* amorphous In-Ga-Zn-O (In:Ga:Zn = 1:3:6), O atom (bonded to 2 Ga and 2 Zn; 3.15 Å from the defect) at an O vacancy holding one H (charge -1; as H on metal; the missing O was bonded to 1 Ga and 2 Zn; nearest metals Ga at 1.5 Å, Zn at 1.7 Å, Zn at 1.8 Å, Zn at 2.7 Å and Ga at 3.3 Å): r²SCAN (remark: not checked against measurements; a learned potential made the glass; metals trap two of the electrons, and in HSE06 such forms are almost never as stable as charge +1; without the cell's charged background, about 0.2 eV higher per unit of positive charge; with the core hole its sign may differ) initial-state O 1s binding-energy shift (relative to its element's mean in the defect-free film) 0.52 eV, initial-state O 1s binding-energy shift (relative to the same atom without the defect) -0.05 eV
* reaction RhI(CO)₃(g) + e⁻ → RhI(CO)₂⁻(g) + CO(g): B2GP-PLYP-D3(BJ)//ωB97X-D3(BJ) (remark: not checked against measurements) thermochemical threshold energy at 0 K -1.02 eV
* surface dissociation step AlBrCl* + * → AlCl* + Br* on Al/Sc-terminated Al₃Sc(111): harmonic transition-state theory on r²SCAN+rVV10//rev-vdW-DF2 (remark: the same calculation in rev-vdW-DF2 missed its lab check on barriers) log10 of the forward rate constant in s⁻¹ (200 °C) 11.3, log10 of the forward rate constant in s⁻¹ (300 °C) 11.5, log10 of the forward rate constant in s⁻¹ (400 °C) 11.7, log10 of the backward rate constant in s⁻¹ (300 °C, per site at unit coverages) 9.4
* one bismuth atom on an unsupported, defect-free monolayer of GaS: HSE06+rVV10 on r²SCAN+rVV10 geometries (remark: not checked against measurements; assumes that the spin changes freely) barrier to pass through the sheet from where it lands 3.19 eV
* one Se atom on free-standing graphene with a six-atom hole (one ring): r²SCAN+rVV10 (remark: r2SCAN+rVV10 missed the one such barrier measured; the atom falls into the opening, which then holds it) barrier to pass through the sheet from where it lands 0.00 eV
* tetragonal (P42/nmc) Hf0.5Zr0.5O2 with Mn on 6.25% of the cation sites and compensating vacancies on 3.12% of the O sites, stress-free, one quasi-random Hf15Zr15Mn2O62 cell: HSE06 (remark: not checked against measurements) computed band gap (counting any defect levels) 4.24 eV
* Sc- and F-doped o-ZrO₂ (Pca2₁), Sc on 12.5% of cation sites and F on 6.25% of anion sites, stress-free, single Zr₂₈Sc₄O₆₀F₄ special quasirandom structure, collective polarization reversal through the Pbcm intermediate with oxygen crossing the cation planes: GGA-PBEsol (remark: not checked against measurements) switching barrier 117.4 meV per formula unit, energy of the reversed state relative to the start, with the dopants left in place -0.1 meV per formula unit, spontaneous polarization (half the charge switched along c) 62.5 μC/cm²
* CH₂CHCHCH₂ adsorbed on the Ir(111) surface: detailed balance with unit sticking on rev-vdW-DF2 (remark: this method missed its lab check on binding energies) log10 of the desorption rate constant in s⁻¹ (200 °C) -6.4, log10 of the desorption rate constant in s⁻¹ (300 °C) -2.0, log10 of the desorption rate constant in s⁻¹ (400 °C) 1.0